First-principles data

Within r2SCAN+rVV10, Ba2SiSe3S [P21] is found to have an incompressibility of 33 GPa.
Ti3WN4 [No. 221] was studied in r²SCAN, where its incompressibility equals 322 GPa.
Ba2AlH7 [No. 15] was studied in r2SCAN+rVV10, where its incompressibility equals 36 GPa.
Within r²SCAN, BaAlGe5O2N7 [No. 1] is found to have an incompressibility of 113 GPa.